Calculated properties

| crystal | system | theory | remark | solution energy (taking up rutile GeO2 and giving off rutile SnO2) [eV per Ge] | magnitude of the dopant-induced change in the vacuum potential step across the slab [eV] |
|---|---|---|---|---|---|
| substrate-free SnO2 film (tetragonal rutile, P42/mnm) with (110) orientation and 6 layers of cations | bare 2×1 supercell of 43 Å² with 1 Ge substituting for Sn, dopants at mid-film | r²SCAN on r²SCAN+rVV10 geometries | not checked against measurements | 0.529 | 0.08 |